We ran hybrid DFT (HSE06) on near-interfacial arsenic vacancy in the HfO2/GaAs(110) system (0.9 Å into the GaAs from interface 1, the upper (110) face of GaAs against HfO2, at a site bonded to 3 Ga + 1 Hf) (remark: one site in one model; shallow levels aren't counted; includes a wider rearrangement of the stack; the defect moves or rebonds away from this site) and found that its q(EF = E_VBM), GaAs is 1 e and its stable charge state for the Fermi level at the GaAs conduction band minimum is -3 e.